DFT results

compound & symmetry & system & theory & result \\
\hline
vanadium mononitride & P$\bar{6}$m2, #187 & vacancy-assisted manganese migration, replacing vanadium, with a vanadium-site vacancy as its partner & optB86b-vdW on r²SCAN geometries & magnetic moment of Mn (at the transition state) 0.4 μB \\
divanadium nitride & P$\bar{3}$1m, #162 & manganese at the vanadium position ($\mathrm{Mn_{V}}$) & PBEsol on r²SCAN geometries & magnetic moment of Mn 1.43 μB \\